Computed values

Q: What does PBEsol give for the band of the symmetric Si-O stretch of O bonded to two Si (mixed with the symmetric Si-C stretch of CH3 bonded to Si; motion of the slab's own bonds; one mode per cell) at the reacting site after the step O-H* + SiMe2(NMe2)2 → O-SiMe2(NMe2)* + HNMe2 on hydroxylated α-cristobalite SiO2(101) (single silanols, 4.9 OH/nm²) (1.6 nm² per periodic cell) (remark: the product may have lower forms)?
A: The average length of the stretching bonds is 1.636 Å.

Q: What does G0W0@ωB97X-D3(BJ)//ωB97X-D3(BJ) give for gaseous Ge2 (name: digermanium) (remark: not checked against measurements)?
A: The binding energy of occupied level 1 counted down from the HOMO, degenerate levels counted once is 7.5 eV, the binding energy of occupied level 2 counted down from the HOMO, degenerate levels counted once is 8.0 eV, the binding energy of occupied level 3 counted down from the HOMO, degenerate levels counted once is 8.3 eV, the binding energy of occupied level 4 counted down from the HOMO, degenerate levels counted once is 12.5 eV, the binding energy of occupied level 5 counted down from the HOMO, degenerate levels counted once is 13.4 eV and the binding energy of occupied level 6 counted down from the HOMO, degenerate levels counted once is 16.3 eV.

Q: What does rev-vdW-DF2//r2SCAN+rVV10 give for the etch step (*Ge)2(*GeH)GeBr + HBr(g) → (*Ge)2GeBr2 + *GeH2 (HBr breaking the Ge-Ge dimer bond) on germanium (100) surface in the 2×1 reconstruction with one hydrogen atom at each end of every dimer (A_cell = 1.28 nm²) (remark: not checked against measurements)?
A: The binding energy of the reactant to the surface (negative if bound) is -0.27 eV, the energy of reaction (infinitely separated reactants to product) is -0.07 eV and the ΔEr for the best of the sites examined (separated reactants to product) is -0.43 eV.

Q: What does r2SCAN+rVV10//rev-vdW-DF2 give for oxygen loss from adsorbed HCOOH (HCOOH* → CHOH* + O*) on the Rh(211) slab carrying 1.7 preadsorbed C5H4Me groups per nm² (slab cell with a surface area of 1.78 nm²) (remark: not checked against measurements; the layer has a lower arrangement that the search missed; the slab's lower magnetic state isn't used)?
A: The energy change of the surface reaction, each species adsorbed on its own is -0.28 eV.

Q: What does r2SCAN-D4/SMD//B3LYP-D4 give for the aqueous-phase H2O2/HCl oxidation of the Si–Si bond in a SiH2(OH)-SiH3 cluster representing silicon (1 mol dm⁻³ preassociated etchant, 3 further water molecules treated explicitly, oxidation in more than one elementary step) (remark: this method missed its lab check; in ωB97M-V/SMD it lies below a neighboring minimum, so is no barrier from that side)?
A: The Gibbs free energy change from the isolated reactants to the second transition state (hydrogen transfer) at 25 °C is 35.4 kJ mol⁻¹.

Q: What does r2SCAN+rVV10 give for Mn on Bi's site in BiSbTe3 (space group P2/m) (an ordered alloy)?
A: The Bader charge on Mn for defect charge state q = -1 is 0.99 e.

Q: What does r2SCAN give for an O atom (bonded to 1 Ga and 3 Zn; 2.52 Å from the defect) at an O vacancy holding one H (charge -1; as H on metal; the missing O was bonded to 1 Ga and 3 Zn; nearest metals Zn at 1.7 Å, Ga at 1.7 Å, Zn at 1.8 Å, Zn at 2.1 Å and Zn at 3.7 Å) in amorphous Ga-Zn oxide (Ga:Zn = 1:1) (remark: not checked against measurements; a learned potential made the glass; it may ionize in a larger cell; metals trap two of the electrons; without the cell's charged background, about 0.2 eV higher per unit of positive charge; with the core hole its sign may differ)?
A: The initial-state O 1s binding energy relative to the average for oxygen in the defect-free film is 0.09 eV and the O 1s binding energy shift in the initial-state approximation, relative to the same atom without the defect is 0.00 eV.

Task: estimate the LAK on r2SCAN geometries result for a Ga atom (bonded to 4 O; 2.92 Å from the defect) at interstitial H (charge -1; as H on metal; nearest metals Zn at 1.6 Å, Ga at 2.9 Å, In at 3.0 Å, Zn at 3.0 Å and In at 3.5 Å) in amorphous In-Ga-Zn oxide (In:Ga:Zn = 2:1:2) (remark: such values missed their lab check; a learned potential made the glass; usually not the lowest form at this charge; the sign means little, as η is near 1).
Answer: ⁷¹Ga quadrupolar coupling constant C_Q -20.3 MHz

Task: estimate the DD-PBE0 on HSE06 geometries result for W on Hf's site next to a vacancy of Zr in HfZrO4 (space group Pc) (polar orthorhombic phase, Hf and Zr in alternate (001) planes, charge -3, spin 1/2, about C1 symmetry, nucleus: Hf with 7 O at 1.98 to 2.36 Å, 3.74 Å from the atom with the most spin).
Answer: spin density integrated over the atom's Voronoi cell 0.003 electrons

Task: estimate the harmonic transition-state theory on r2SCAN+rVV10//rev-vdW-DF2 result for the reaction Ni(dmap)2* → Ni(CH3N(CH3)CH2C(CH3)O)(dmap)* + H* on Ni/Si-terminated NiSi(111) precovered with 3.9 CH3 per nm² (1.54 nm² cell, dmap: 1-dimethylamino-2-propoxide) (remark: the same calculation in rev-vdW-DF2 missed its lab check on clean surfaces' barriers; a bond is so stretched that an adsorbate may be little more than its pieces; the barrier may be far too high, as the path may not begin at the reactant's lowest pose; the layer rearranges into a higher form than its reference, and a lower one may exist; may be too fast, as any rise to the separated fragments isn't counted).
Answer: 200 °C forward rate constant, log10(k/s⁻¹) -20.1, 300 °C forward rate constant, log10(k/s⁻¹) -14.0 and 400 °C forward rate constant, log10(k/s⁻¹) -9.7

Task: estimate the RPBE result for N-site Cl at the (11-21) twin boundary in TaN (WC structure type) (solute concentration at the boundary of 1 atom/0.66 nm²) (remark: not checked against measurements).
Answer: solute segregation energy to the energetically preferred site from a substitutional site in bulk TaN (negative if bound) -1.47 eV

Task: estimate the HSE06 result for oxygen vacancy with incorporated nitrogen near the interface between amorphous HfO2 and the amorphous InGa3Zn2O8 beneath it (z = 0.7 Å into amorphous InGa3Zn2O8, with z = 0 at interface 1) (remark: one site in one model; the glass itself may hold the carrier; includes a wider rearrangement of the stack; an unsure charge correction; this method missed its lab check).
Answer: (+5/+3) charge transition level above the a-InGa3Zn2O8 VBM 2.35 eV

Task: estimate the HSE06 ΔSCF result for a Si atom (bonded to 2 O at 1.61 to 1.62 Å and 2 Si at 2.30 to 2.33 Å; bonded to the added O; 1.1 Å into the Si from the interface) at interstitial O (charge 0; 0.7 Å into the Si from the interface) in a stack of SiO2-on-silicon system with (110) substrate orientation (remark: atoms' shifts narrowly missed their lab check; one small model of the interface; the frozen core made Si's shifts 12% too large in test molecules).
Answer: Si 2p XPS chemical shift from the mean binding energy inside the defect-free silicon 1.14 eV

Task: estimate the HISS result for a nearest-neighbor As_Ga–H_i pair in zinc-blende gallium(III) arsenide (net spin moment: 0 μB for charge +1, 1 μB for charge 0, metastable defect configuration for charge +1) (remark: one charge is never the lowest (negative U); such barriers missed their lab check, and real ones can be far lower).
Answer: Marcus-theory energy barrier to electron capture, initial charge +1 0.99 eV, classical hole capture barrier at charge 0 from the configuration coordinate diagram 1.07 eV and Marcus hole-capture barrier, q = 0 0.73 eV

Task: estimate the r2SCAN result for a Ga atom (bonded to 4 O; 2.79 Å from the defect) at an O vacancy with one H 2.5 Å away (charge -1; as H on metal; the missing O was bonded to 2 In and 2 Zn; the metals nearest to the vacant site are In at 1.7 Å, Zn at 1.8 Å, In at 2.1 Å, Zn at 2.3 Å and Ga at 3.4 Å) in amorphous InGaZnO4 with a low mass density of 5.24 g cm⁻³ (remark: not checked against measurements; a learned potential made the glass; it may ionize in a larger cell; metals trap two of the electrons, and in HSE06 such forms are almost never as stable as charge +1; without the cell's charged background, about 0.2 eV higher per unit of positive charge; with the core hole its sign may differ).
Answer: initial-state Ga 1s binding energy relative to the average for gallium in the defect-free film -0.09 eV and Ga 1s binding energy shift in the initial-state approximation, relative to the same atom without the defect -0.15 eV

Q: What does PBEsol ΔSCF on r2SCAN geometries give for the Be_Al defect in zinc-blende aluminium arsenide (space group #216) (charge -1, atom: As with 1 Be at 2.31 Å and 3 Al at 2.45 Å, 2.3 Å from the defect) (remark: such values missed their lab check; one k-point can split like atoms by about 0.3 eV)?
A: The binding-energy shift of the As 3d photoemission peak from its position in the defect-free material is -0.52 eV.